DFT results

Compound; Space group; Theory; G-modulus [GPa]; Modulus of elasticity in tension [GPa]; expt.
LuCu2; P6/mmm, No. 191; PBE; 27.3; 74; -
Pt4CuAl3; Pbam, No. 55; PBE; 37; 103; -
LaAgAu; P-62m, No. 189; r2SCAN; 23; 64; -
ordered PtCd0.5Zn0.5; P4/mmm, No. 123; r2SCAN; 62; 168; -
Cu4Au2O7; C2; r2SCAN; 23; 65; -
K2LiIrF6; Fm-3m, No. 225; r2SCAN; 25; 65; -
BaTiO3; I-43m, No. 217; r2SCAN; 64; 162; "BaTiO3 (P4mm): Young's modulus 110 GPa; BaTiO3 (tetragonal, P4mm): shear modulus 67 GPa (293 K, polycrystal average from single-crystal data)"
PtSnTe; Pca21, No. 29; r²SCAN+rVV10; 62; 157; -
Ni3PtN; Pm-3m, No. 221; r2SCAN; 81; 218; -
EuBeSi; P63/mmc, No. 194; r2SCAN; 60.2; 138; -
BePdF6; P-1; r²SCAN+rVV10; 15; 39; -
BaIn2As2; P63/mmc, No. 194; r²SCAN+rVV10; 30; 76; -
Th3CoNi2Al3; P-62m, No. 189; r2SCAN; 43; 114; -
LiAlCr2N4; Pnnm; r2SCAN; 224; 529; -
CaRh4P3; P4/mmm, No. 123; r2SCAN; 88; 224; -
Tl2ZnBr4; P21, No. 4; r²SCAN+rVV10; 5; 15; -